Computed values

When the reaction O-H* + MoO2Cl2 → O-MoO2Cl* + HCl at a full inhibitor layer of trimethoxy(propyl)silane (bound by Si(nPr)(OMe)3 + H* → SiC5H13O2* + CH4O; 2.3 per nm²) on hydroxylated monoclinic ZrO₂(-111) facet bearing 4.5 bridging OH groups per square nanometer (1.33 nm² surface unit cell) is calculated with optB88-vdW//r²SCAN+rVV10 (remark: not checked against measurements; other bonds change too), the energy change of reaction from isolated reactants to adsorbed products is 0.75 eV and the overall energy change of reaction from isolated reactants to isolated products is -0.04 eV.
We ran r²SCAN+rVV10//rev-vdW-DF2 on the surface reaction Rh(CH₂CHCH₂)(CO)₂_ads → Rh(CO)₂_ads + CH₂CHCH₂_ads over Rh(111) (remark: this method puts whole depositions too far uphill; the slab's lower magnetic state isn't used) and found that its reaction energy with each species adsorbed separately is -0.30 eV.
We ran optB88-vdW//rev-vdW-DF2 on the reaction Al(dmap)Cl2* → Al(dmap)Cl* + Cl* on Al/Ni-terminated NiAl(110) (dmap: 1-dimethylamino-2-propoxide) (remark: this method puts whole depositions too far uphill; an adsorbate has partly split) and found that its reaction energy with each species adsorbed separately is 0.24 eV.
When the reaction Al(iPr-amd)* → Al* + iPr-amd* on Al-terminated θ-CuAl2(001) (iPr-amd: N,N'-diisopropylacetamidinate) is calculated with r²SCAN+rVV10//rev-vdW-DF2 (remark: this method puts whole depositions too far uphill), the reaction energy with each species adsorbed separately is -0.20 eV.